First-principles data

crystal & symmetry & case & theory & remark & smallest-magnitude principal value of the ¹⁷⁷Hf hyperfine tensor [MHz] & principal component of A(¹⁷⁷Hf) with the second-largest magnitude [MHz] & ¹⁷⁷Hf HFC principal value A$_{ii}$ (greatest in magnitude) [MHz] \\
\hline
m-hafnia & - & Ti$_{Hf}$-Y$_{Hf}$ associate, charge 0, spin 1/2, about C1 symmetry, nucleus: Hf with 7 O at 2.00 to 2.30 Å, 2.17 Å from the atom with the most spin & HSE06 hybrid DFT & a lower, rearranged state exists; the isotropic part lacks core polarization & -18.4 & -20.5 & -21.4 \\
hafnon (hafnium orthosilicate) & - & Bi$_{Hf}$ defect, charge 0, spin 1/2, about D2d symmetry, nucleus: Hf with 8 O at 2.09 to 2.26 Å, 6.6 Å from the atom with the most spin, mean of 4 alike & HSE06 hybrid DFT & the isotropic part lacks core polarization & 3.16 & 3.18 & 4.15 \\
HZO & Pc & Al$_{Zr}$-W$_{Hf}$ associate, polar orthorhombic phase, Hf and Zr in alternate (001) planes, charge -1, spin 1, about C1 symmetry, nucleus: Hf with 7 O at 2.05 to 2.24 Å, 3.46 Å from the atom with the most spin & HSE06 hybrid DFT & hardly checked against measurements for such a metal; the isotropic part lacks core polarization & 6.41 & 6.83 & 7.56 \\